Calculated properties

Compound  Space group  System  Theory  Remark  Result
CH3CH* dissociation to CH3C* + H* on Si-terminated PtSi(011) (cell axes ordered b < a < c)  -  -  harmonic transition-state theory on RPBE//rev-vdW-DF2  the surface itself rearranges  log10 of the site-normalized backward rate constant in s⁻¹ at unit coverages, 300 °C 2.7
Mo–Xe pair (neutral atoms, isolated)  -  energies in the center-of-mass system, classical scattering by the repulsive branch of the lowest state identified  scalar-relativistic r²SCAN  not checked against measurements  momentum-transfer cross section at 100 eV 5.78 Å²; momentum-transfer cross section at 300 eV 3.61 Å²; momentum-transfer cross section at 1000 eV 1.95 Å²; momentum-transfer cross section at 3000 eV 1.05 Å²
trinickel silicide  Pm-3m, No. 221  shear displacement of 1/2[1-10] across the (111) slip plane, d = 2.00 Å between the atomic planes on either side of the cut  r²SCAN  not checked against measurements; this method probably overstates the magnetism  γus (normal relaxation only) 1089 mJ/m²; normalized displacement at the GSFE curve maximum, with atoms relaxed only normal to the fault plane 0.58; peak restoring shear stress from the GSFE curve, normal-only relaxation 12.22 GPa; GSFE at full slip (normal relaxation only) 682 mJ/m²
gaseous BClBr2  -  name: dibromochloroborane  ωB97X-D3(BJ)  -  harm. freq. (mode 1/6, ascending) 167 cm⁻¹; harm. freq. (mode 2/6, ascending) 198 cm⁻¹; harm. freq. (mode 3/6, ascending) 356 cm⁻¹; harm. freq. (mode 4/6, ascending) 413 cm⁻¹; harm. freq. (mode 5/6, ascending) 863 cm⁻¹; harm. freq. (mode 6/6, ascending) 954 cm⁻¹
alpha-quartz SiO2  P3221  C on Si's site next to Sn on Si's site, charge +1, spin 1/2, about C1 symmetry, nucleus: Si with 4 O at 1.61 to 1.62 Å, 4.16 Å from the atom with the most spin  r²SCAN on HSE06 geometries  -  atomic spin population (Voronoi partitioning) 0.001 electrons
the gas-phase dissociative electron attachment e⁻ + TeHCl → TeH + Cl⁻  -  -  CCSD(T)//ωB97X-D3(BJ)  not checked against measurements  thermochemical threshold Eth(0 K) -1.08 eV
non-crystalline HfO2 with 6.7 surface OH groups per square nanometer  -  reaction O-H* + Ru(EtCp)2 → O-Ru(EtCp)* + EtCpH (Ru(EtCp)2 = bis(ethylcyclopentadienyl)ruthenium), supercell area of 1.19 nm²  r²SCAN+rVV10  this method missed its lab check on barriers; one patch of a glass that a learned potential made  ΔE‡ relative to the separated reactants 0.67 eV
non-crystalline In-Ga oxide of metal composition In:Ga = 2:1  -  O atom (bonded to 2 In and 1 Ga; 3.61 Å from the defect) at interstitial H (charge -1; as H on metal; nearest metals Ga at 1.8 Å, In at 1.8 Å, In at 2.9 Å, Ga at 3.0 Å and Ga at 3.3 Å)  LAK on r²SCAN geometries  such values missed their lab check; a learned potential made the glass; usually not the lowest form at this charge  ¹⁷O NMR quadrupolar coupling parameter C_Q 4.30 MHz
otherwise hydrogen-terminated Ge(001) 2x1 surface  -  reaction Si3H8(g) → SiH(SiH3)2* + H* (dissociative adsorption) at the two atoms of one dimer (bare Ge and bare Ge), surface supercell of 2.56 nm²  HSE06-D3(BJ)//r²SCAN+rVV10 with a ωB97M-V cluster correction  r2SCAN+rVV10 missed its lab check on barriers  activation barrier relative to the adsorbed state 0.80 eV; ΔETS with reactants at infinite separation as reference 0.03 eV; activation energy of the reverse reaction 2.20 eV; energetic span of the reaction path (largest rise from any state to a later one) 0.80 eV
gaseous Sn(dmamp)2  -  name: bis(1-dimethylamino-2-methyl-2-propoxo)tin  B2GP-PLYP-D3(BJ)//ωB97X-D3(BJ)  not checked against measurements  vertical IE 7.11 eV; adiabatic IE 6.64 eV
the gas-phase dissociation SnMe3(tBu) → SnMe3 + tBu  -  -  B2GP-PLYP-D3(BJ)//ωB97X-D3(BJ)  not checked against measurements  D_0 2.61 eV
wurtzite AlN  P63mc  Gd on Al's site, with the pure elements as reservoirs  r²SCAN with HSE06 band edges  not converged with the cell's size; the guest's 4f shell is frozen; not checked against measurements  defect formation energy with EF halfway between the VBM and CBM 1.94 eV; lowest-formation-energy charge state at midgap 0.00 e